According to r2SCAN+rVV10, Se3Y2 in Cmmm has a net moment of 0.00 μB per atom.
At the r2SCAN meta-GGA level, PdPt2Th in Cmcm shows a net moment of 0.00 μB per atom.
At the DFT (PBE) level, Cu2KSe4V in Ama2 shows a net moment of 0.00 μB per atom.
At the r2SCAN meta-GGA level, Cr2SiV in Fm-3m shows a net moment of 0.75 μB per atom.
According to r2SCAN meta-GGA, Gd2OsGe in Amm2 has a net moment of 0.04 μB per atom.
According to r2SCAN+rVV10, CuP2ScSe6 in P-31c has a net moment of 0.00 μB per atom.
According to DFT (PBE), LaPtSb in F-43m has a net moment of 0.00 μB per atom.
At the r2SCAN+rVV10 level, Br6Cs2Pt in P-3m1 shows a net moment of 0.00 μB per atom.
According to DFT (PBE), LiSn3Ti5 in P-62m has a net moment of 0.00 μB per atom.
At the r2SCAN meta-GGA level, Li3N in P6/mmm shows a net moment of 0.00 μB per atom.
At the r2SCAN meta-GGA level, ScSi2Yb2 in P4/mbm (remark: the magnetic order is undecided) shows a net moment of 0.00 μB per atom.
According to r2SCAN meta-GGA, KMn3O6 in Cm has a net moment of 0.00 μB per atom.
According to r2SCAN meta-GGA, GdIr2Pt3 in P6/mmm has a net moment of 1.15 μB per atom.
At the r2SCAN meta-GGA level, Ga2S3 in R3m shows a net moment of 0.00 μB per atom.
At the r2SCAN meta-GGA level, CaPtSb2 in P4/nmm shows a net moment of 0.00 μB per atom.
At the HSE06+D3 level, LiBiS2 in I41/amd shows a net moment of 0.00 μB per atom.